DFT results

Compound & Symmetry & System & Theory & Remark & Result \\
\hline
C & Fd-3m & Ag on C's site, charge 0, spin 3/2, about Td symmetry, nucleus: C with 4 C at 1.54 to 1.56 Å, 2.96 Å from the atom with the most spin, mean of 12 alike & DD-PBE0 on HSE06 geometries & - & isotropic HFCC for ¹³C 3.53 MHz; anisotropic ¹³C HFC A$_{aniso}$ (A∥ = A$_{iso}$ + 2A_aniso) -0.41 MHz; Voronoi spin population of the atom 0.015 electrons \\
3C-carborundum & - & $\mathrm{Cu_{Si}}$ defect, 3C polytype, charge 0, spin 3/2, about Td symmetry, nucleus: C with 4 Si at 1.88 to 1.89 Å, 4.76 Å from the atom with the most spin, mean of 12 alike & r2SCAN on HSE06 geometries & in a test radical the isotropic part was over 25% off the all-electron value & isotropic HFCC for ¹³C 4.73 MHz; anisotropic ¹³C HFC A$_{aniso}$ (A∥ = A$_{iso}$ + 2A_aniso) 1.44 MHz \\